Within DFT-r2SCAN, YWN3 (Pm) is found to have a volume of 15 Å^3/atom.